Computed values

ClSiYb [P-3m1, No. 164] by r2SCAN+rVV10 → Fermi-level density of states g(EF) in the presence of SOC 0.82 per eV per atom
Ca4MgN8Ta3 [R-3m, No. 166] by r2SCAN → Fermi-level density of states g(EF) in the presence of SOC 0.13 per eV per atom, E_coh (SOC) 5.85 eV per atom
Bi3Ca2In [C2/c, No. 15] by r2SCAN+rVV10 → Fermi-level density of states g(EF) in the presence of SOC 0.45 per eV per atom
CdLi2Pb [F-43m, No. 216] by r2SCAN → Fermi-level density of states g(EF) in the presence of SOC 0.11 per eV per atom
Al4CoPtRh2 [R-3m, No. 166] by r2SCAN → Fermi-level density of states g(EF) in the presence of SOC 0.21 per eV per atom, E_coh (SOC) 5.28 eV per atom
Ba3Pd2Sb3 [Cmcm, No. 63] by r2SCAN+rVV10 → Fermi-level density of states g(EF) in the presence of SOC 0.42 per eV per atom
RhPt2Sn4 [C2/m] by r2SCAN → Fermi-level density of states g(EF) in the presence of SOC 0.32 per eV per atom
Au4In2La3 [C2/m, No. 12] by r2SCAN → Fermi-level density of states g(EF) in the presence of SOC 0.62 per eV per atom